Calculated properties

Measurements on SiC (3C, F-43m) find a smallest direct gap of 6.0 eV (298 K). Calculations on 2H-silicon carbide (space group No. 186) with HSE06@PBE yield a calculated minimum direct energy gap of 5.071 eV.

With PBEsol, we obtain for cubic sodium hydride (NaH) (space group No. 225) a calculated minimum direct energy gap of 4.514 eV.

Calculations on rock-salt CaTe (space group Fm-3m) (+2% biaxial strain in the (001) plane) with PBE+D3(BJ) yield a calculated minimum direct energy gap of 2.535 eV.

When unstrained BeSe (zincblende, F-43m) is measured, the smallest direct gap is 5.5 eV (direct gap at zone centre). With HSE06@PBE, we obtain for zinc blende beryllium selenide ((001) in-plane biaxial strain of -1.5%) a calculated minimum direct energy gap of 5.590 eV.

With LDA, we obtain for tetragonal ordered Sc$_{0.5}$Al$_{0.5}$N (space group No. 123) (uniaxial strain ε = -0.5% along [110]) a calculated minimum direct energy gap of 0.536 eV.

With HSEsol, we obtain for scheelite-type NaO4I (space group I41/a) a calculated minimum direct energy gap of 3.821 eV.

Calculations on tetragonal lead titanium oxide (space group No. 99) with LDA yield a calculated minimum direct energy gap of 1.760 eV.

With LDA, we obtain for tetragonal BInN$_2$ (space group No. 122) a calculated minimum direct energy gap of 1.950 eV.